Simulation summary

HSE06 gives an isolated sheet of CdO (-2.4% in-plane biaxial strain) an electron affinity of 3.49 eV.
LDA predicts that an isolated sheet of SnBiSbTe4 has an electron affinity of 4.45 eV.